Simulation summary

amorphous phase of InGaZnO4 (3 K/ps quench), Ga atom (bonded to 5 O at 1.85 to 2.13 Å), undefected host, quenched structure no. 5; r²SCAN (remark: such values missed their lab check; a learned potential made the glass); quadrupole coupling C_Q of ⁷¹Ga 25.7 MHz; field-gradient asymmetry η 0.80
amorphous 1:2:1 indium-gallium-zinc oxide, Ga atom (bonded to 4 O; 3.41 Å from the defect) at an O vacancy (charge 0; the missing O was bonded to 3 In; nearest metals In at 1.8 Å, In at 2.0 Å, In at 2.6 Å, Ga at 3.4 Å and Ga at 4.0 Å); r²SCAN (remark: such values missed their lab check; a learned potential made the glass; includes a lasting rearrangement of the glass); quadrupole coupling C_Q of ⁷¹Ga -13.1 MHz; field-gradient asymmetry η 0.54
Ga2O3 in the amorphous phase, Ga atom (bonded to 5 O; to 6 O without the defect; 2.15 Å from the defect) at an O vacancy (charge +2; the missing O was bonded to 4 Ga; nearest metals Ga at 2.1 Å, Ga at 2.2 Å, Ga at 2.3 Å, Ga at 2.4 Å and Ga at 3.3 Å); HSE06 on r2SCAN geometries (remark: such values missed their lab check; a learned potential made the glass); quadrupole coupling C_Q of ⁷¹Ga -17.8 MHz
amorphous indium-gallium oxide (1:2 In:Ga), Ga atom (bonded to 4 O; to 6 O without the defect; 2.32 Å from the defect) at an O vacancy (charge 0; the missing O was bonded to 4 Ga; nearest metals Ga at 1.8 Å, Ga at 2.1 Å, Ga at 2.3 Å, Ga at 2.3 Å and Ga at 3.2 Å); HSE06 on r2SCAN geometries (remark: such values missed their lab check; a learned potential made the glass); quadrupole coupling C_Q of ⁷¹Ga 28.5 MHz
amorphous 1:3:2 indium-gallium-zinc oxide, Ga atom (bonded to 4 O; 3.72 Å from the defect) at an O vacancy holding one H (charge -1; as H on metal; the missing O was bonded to 2 In and 1 Ga; nearest metals Ga at 1.8 Å, In at 1.8 Å, In at 2.0 Å, Ga at 3.2 Å and Ga at 3.2 Å); HSE06 on r2SCAN geometries (remark: such values missed their lab check; a learned potential made the glass; it may ionize in a larger cell; metals trap two of the electrons, and in HSE06 such forms are almost never as stable as charge +1); quadrupole coupling C_Q of ⁷¹Ga -14.7 MHz
amorphous 1:3:6 indium-gallium-zinc oxide, Ga atom (bonded to 4 O at 1.79 to 1.87 Å), undefected host, quenched structure no. 3; r²SCAN (remark: such values missed their lab check; a learned potential made the glass); quadrupole coupling C_Q of ⁷¹Ga -15.5 MHz; field-gradient asymmetry η 0.76
amorphous Ga-Zn oxide (Ga:Zn = 1:1), Ga atom (with a share of the trapped electrons; neighbours O at 1.88, 1.92 and 2.00 Å; nearest metal Ga at 2.41 Å; 2.68 Å from the defect) at interstitial H (charge -1; as a hydroxyl; nearest metals Ga at 2.4 Å, Ga at 2.5 Å, Zn at 2.5 Å, Ga at 2.7 Å and Ga at 2.9 Å); r²SCAN (remark: such values missed their lab check; a learned potential made the glass; metals trap two of the electrons, and in HSE06 such forms are almost never as stable as charge +1; includes a lasting rearrangement of the glass); quadrupole coupling C_Q of ⁷¹Ga -26.1 MHz; field-gradient asymmetry η 0.67
amorphous indium-gallium oxide (1:5 In:Ga), Ga atom (bonded to 5 O; to 4 O without the defect; 3.30 Å from the defect) at an O vacancy holding one H (charge -1; as H on metal; the missing O was bonded to 3 Ga; nearest metals Ga at 1.8 Å, Ga at 1.9 Å, Ga at 2.2 Å, Ga at 3.3 Å and Ga at 3.9 Å); HSE06 on r2SCAN geometries (remark: such values missed their lab check; a learned potential made the glass; metals trap two of the electrons, and in HSE06 such forms are almost never as stable as charge +1); quadrupole coupling C_Q of ⁷¹Ga -28.4 MHz
amorphous In-Ga-Zn oxide (In:Ga:Zn = 2:1:1), Ga atom (bonded to 4 O; 3.70 Å from the defect) at an O vacancy (charge 0; the missing O was bonded to 1 In, 1 Ga and 1 Zn; nearest metals Ga at 1.5 Å, In at 1.9 Å, Zn at 2.5 Å, Ga at 3.4 Å and Zn at 3.5 Å); HSE06 on r2SCAN geometries (remark: such values missed their lab check; a learned potential made the glass; the sign means little, as η is near 1); quadrupole coupling C_Q of ⁷¹Ga -9.7 MHz
amorphous 2:2:1 indium-gallium-zinc oxide, Ga atom (bonded to 4 O at 1.82 to 1.86 Å), undefected host, quenched structure no. 6; r²SCAN (remark: such values missed their lab check; a learned potential made the glass); quadrupole coupling C_Q of ⁷¹Ga -17.3 MHz; field-gradient asymmetry η 0.55
amorphous 1:1:4 indium-gallium-zinc oxide, Ga atom (bonded to 4 O; 3.98 Å from the defect) at an O vacancy (charge +2; the missing O was bonded to 1 In, 1 Ga and 1 Zn; nearest metals In at 2.3 Å, Zn at 2.5 Å, Ga at 2.7 Å, In at 3.4 Å and In at 3.5 Å); HSE06 on r2SCAN geometries (remark: such values missed their lab check; a learned potential made the glass); quadrupole coupling C_Q of ⁷¹Ga 10.0 MHz
amorphous 1:1:2 indium-gallium-zinc oxide, Ga atom (bonded to 4 O; 3.74 Å from the defect) at interstitial H (charge -1; as H on metal; nearest metals Ga at 1.6 Å, Zn at 2.1 Å, Ga at 2.6 Å, Zn at 2.7 Å and Ga at 3.1 Å); r²SCAN (remark: such values missed their lab check; a learned potential made the glass; usually not the lowest form at this charge); quadrupole coupling C_Q of ⁷¹Ga 14.0 MHz; field-gradient asymmetry η 0.71